DFT results

Q: What does DFT-HSE06 give for the Si_C defect in 3C-silicon carbide (3C polytype, charge +1, spin 1/2, about Cs symmetry, nucleus: C with 4 Si at 1.88 to 1.90 Å, 3.1 Å from the atom with the most spin, mean of 2 alike)?
A: The principal ¹³C hyperfine value (smallest in size) is 2.12 MHz, the principal ¹³C hyperfine value (middle in size) is 2.23 MHz, the principal ¹³C hyperfine value (largest in size) is 17.7 MHz and the core-polarization part of the isotropic ¹³C hyperfine coupling is -5.76 MHz.

Q: What does DFT-HSE06 give for Mg on C's site next to interstitial H in C (space group Fd-3m) (charge 0, spin 1/2, about Cs symmetry, nucleus: C with 4 C at 1.52 to 1.55 Å, 2.27 Å from the atom with the most spin, mean of 4 alike)?
A: The principal ¹³C hyperfine value (smallest in size) is 17.6 MHz, the principal ¹³C hyperfine value (middle in size) is 17.7 MHz, the principal ¹³C hyperfine value (largest in size) is 29.5 MHz and the core-polarization part of the isotropic ¹³C hyperfine coupling is -3.68 MHz.